Calculations on Sc4InSnC2 (space group P-6m2) with GAM yield a formation energy from the elements of -0.22 eV per atom.
Calculations on CaZn (space group Pm-3m) with mBEEF yield a formation energy from the elements of -0.21 eV per atom.